DFT results

| compound | space group | functional | remark | result |
|---|---|---|---|---|
| rhombohedral Ga4BP5 | R3m | PBEsol | without LO-TO splitting | highest phonon wavenumber at q = 0 (without LO–TO splitting) 717 1/cm |
| tetragonal UNiBi2 | P4/nmm | BEEF-vdW | not the ground state | average DOS within approximately ±0.2 eV of the Fermi level 1.235 states/eV per atom; spin polarization around the Fermi energy 52.37 %; maximum spin magnetic moment on a single atom 2.389 μ_B |
| Cr6FePd5 | Immm | r2SCAN | doubtful: it includes the strain energy of another functional's geometry | formation energy from the elements 0.3 eV/atom |
| tetragonal In2B3N5 | I-4m2 | TASK | - | electron effective mass 0.25 m_e |